At the DFT (LDA) level, the (110) SnS surface (space group Pnma, no. 62) (5.6 Å thick film) shows a CBM depth below vacuum of 4.56 eV. As measured, SnS (Pnma) has an electron affinity of 3.65 eV (single crystal, 300 K, XPS and IPES). According to DFT (r2SCAN), a 2D form of WTe2 (at an in-plane biaxial strain of +1%) has a CBM depth below vacuum of 3.60 eV. According to DFT-PBE, the (11-20) GaAlAsSb surface (space group P3m1, no. 156) (4.2 Å thick film) has a CBM depth below vacuum of 3.79 eV. At the DFT-PBEsol level, a 2D form of GeSe shows a CBM depth below vacuum of 3.42 eV. At the PBE+D3(BJ) level, a 2D form of alpha-SnO (1 monolayer) shows a CBM depth below vacuum of 2.40 eV. Experimentally, SnO (P4/nmm) has an electron affinity of 3.8 eV (printed film about 4 nm thick, UPS). According to DFT-PBE, the (100) Cd3F2Br4 surface (space group I4/mmm, no. 139) (16.2 Å thick film) has a CBM depth below vacuum of 5.37 eV. At the DFT-PBEsol level, the (001) GaAlS3 surface (space group C2/m, no. 12) (20.3 Å thick film) shows a CBM depth below vacuum of 5.29 eV. According to SCAN, the (010) surface of In2Ga2AlAs5 (space group Cm) (8.2 Å film) has a CBM depth below vacuum of 3.89 eV. At the DFT (r2SCAN) level, the (001) GeSiO4 surface (space group P21, no. 4) (21.1 Å thick film) shows a CBM depth below vacuum of 4.86 eV. According to r2SCAN+rVV10, a 2D form of BiSbS3 (space group C2/m, no. 12) (2L) has a CBM depth below vacuum of 5.16 eV. At the rev-vdW-DF2 level, a sheet of 2H-WSSe (space group P63mc) (2 layers) (remark: doubtful) shows a CBM depth below vacuum of 3.44 eV. According to DFT (r2SCAN), the (100) CsAlBr4 surface (space group Pnma, no. 62) (12.6 Å thick film) has a CBM depth below vacuum of 2.05 eV.